Task: estimate the r²SCAN+SOC result for monoclinic Li2AlPt3Pd6 (#12).
Answer: formation energy -0.42 eV per atom

Task: estimate the optPBE-vdW result for monoclinic Ga2SSe2(010) (#8) (9.4 Å slab).
Answer: calculated VBM–CBM gap 1.76 eV

Q: What does MACE-MPA-0 (machine-learned potential) give for Zr10Ga6N (P-31m)?
A: The V/N is 18.8 A^3/atom.

Q: What does PBEsol give for a neutral bismuth antisite on the vanadium site (Bi(V)) in tetragonal V2Pd9Bi (#123) (24-atom cell, chemical potentials of the pure elements)?
A: The formation energy is 0.44 eV.